Calculated properties

crystal & system & method & remark & result \\
\hline
dissociation of protonated C6H13NO4 in water (C6H14NO4⁺ ⇌ C6H13NO4 + H⁺) & ligand, in any protonation state: bicinate & LC-ωPBE-D3(BJ)/SMD//B3LYP-D4 with no outer waters and a literature proton hydration energy & the same calculation in ωB97M-V/SMD missed its lab check; the method's mean absolute error on like measurements is 3.8 log units & pK_a at 25 °C 1.6 \\
bare (100) face of Si0.5Ge0.5 reconstructed into a p(2×2) pattern of tilted dimers & recoil ejection of Ge from the surface, kick 50° from the outward normal at a random open azimuth to the Ge atom, which has 2 Ge-Ge and 1 Ge-Si bonds to the surface and is outermost, 1.22 nm² cell at 0 K & PBEsol on r2SCAN geometries & not checked against measurements & single-point removal energy of neutral Ge with no geometry optimization 5.57 eV \\
the gas-phase dissociation MnMe(CO)3⁻ → Mn(CO)3⁻ + CH3 & - & ωB97M-V//ωB97X-D3(BJ) & not checked against measurements; the double hybrid and the other functionals disagree; a ground state's spin is unsure; spin-contaminated & dissociation energy D_0 2.55 eV \\
hexagonal boron nitride & B-site Cr (CrB), chemical potentials referenced to the elemental phases & r2SCAN+rVV10 with HSE06 band edges & not converged with the cell's size; not checked against measurements & midgap formation energy 4.76 eV; most stable charge state with the Fermi level at midgap 0.00 e \\
isolated neutral O–Hg atom pair & most stable electronic state found within the spin-unrestricted approach & scalar-relativistic r2SCAN & - & number of spin-up minus spin-down electrons with the atoms 0.2 Å apart 0.00; number of spin-up minus spin-down electrons with the atoms 0.25 Å apart 0.00; number of spin-up minus spin-down electrons with the atoms 0.3 Å apart 0.00; number of spin-up minus spin-down electrons with the atoms 0.35 Å apart 0.00; number of spin-up minus spin-down electrons with the atoms 0.4 Å apart 0.00; number of spin-up minus spin-down electrons with the atoms 0.45 Å apart 0.00 \\
Ga2S3 (monolayer, structure type α-In2Se3) & ε_biaxial = +2%, optimised from a polar initial guess, 4-coordinated metal side down and 6-coordinated side up & r2SCAN+rVV10 & not checked against measurements & d_min(Ga–S) for Ga with CN = 4 2.19 angstrom; max. Ga-S distance (Ga CN = 4) 2.34 angstrom; d_min(Ga–S) for Ga with CN = 6 2.39 angstrom; max. Ga-S distance (Ga CN = 6) 2.61 angstrom \\
lone indium atom on a free-standing one-layer 1T-SnS2 membrane with two S vacancies, one in each face and as near each other as possible & - & r2SCAN+rVV10 & this method missed its lab check & Eb at the lowest-energy site, relative to the free atom (positive = bound) 2.38 eV; transition-state energy for penetration relative to the free atom -0.85 eV; energy of the In atom at its global minimum site, bulk In as reference 0.26 eV; E_f of the penetration transition state (μ_In = bulk In) 1.80 eV; ΔE_min (ref. adatom on pristine sheet) -0.11 eV; energy relative to an adatom on the pristine sheet at the transition state for passing through 1.43 eV \\
the gas-phase reaction VO(OiPr)3 → V(O)H(OiPr)2 + Me2CO & - & ωB97M-V//PBE0-D3(BJ) & not checked against measurements & single-step enthalpy barrier at 298 K 194.0 kJ/mol; Gibbs free energy of activation at 298 K and 1 bar (one step) 188 kJ/mol; Gibbs free energy of activation at 500 K and 1 bar (one step) 184 kJ/mol; Gibbs free energy of activation at 700 K and 1 bar (one step) 180 kJ/mol \\